Simulation summary

PdNiGeSi in Pmn21, (100) surface, 5.2 Å film by DFT (PBE) -> density of states within about 0.2 eV of the Fermi level 0.443 states/eV per atom
zirconium orthogermanate in C2/m, no. 12, (100) surface plane, film 5.6 angstroms in thickness by HSE06@PBE -> computed smallest direct gap 5.393 eV
BaSrTe₂O₆ in Pm, no. 6 by DFT (PBEsol) -> mean electronic relative permittivity 4.362, long-wavelength refractive index (mean over directions) 2.088
LiLaSb2 in P4/nmm, Ca substituting for La, 1 in 8 by PET-MAD-S 1.6 (machine-learned potential) -> substitution energy 1.1 eV
Ge3Si5 in Cm by PW91 (remark: doubtful: the gap is so narrow that the bands may be crossed or inverted) -> computed band gap 0.1 eV
wurtzite SiGe in P63mc, (10-10) surface, 6.8 Å film, hydrogen-capped by optB88-vdW -> ionization potential 4.8 eV
HfZr3C3N in R3m, Na substituting for Hf, 1 in 4 by PET-OMat-S (machine-learned potential) -> substitution energy 4.9 eV
InBP₂ in R3m, no. 160, (11-20) surface plane, film 7.3 angstroms in thickness by DFT (PBEsol) -> electron affinity 4.5 eV